{"compound": "CrRuIr₆", "space_group": "P4/mmm", "system": "Ag substitutional on Ru (AgRu), 1 in every 4 substituted", "method": "PBEsol+DMFT", "maximum dynamically screened moment of a d shell in the paramagnetic state [μB]": 1.014, "maximum equal-time d-shell moment [μB]": 2.314}
{"compound": "pyrite-type ruthenium dioxide", "method": "PBEsol+DMFT", "maximum dynamically screened moment of a d shell in the paramagnetic state [μB]": 0.529, "maximum equal-time d-shell moment [μB]": 1.678}